DFT results

Compound & Space group & Method & Lowest zone-center optical phonon frequency (negative if imaginary) [cm^-1] \\
\hline
WTiN & P2/m, No. 10 & PET-OMAD-S (machine-learned potential) & 123.9 \\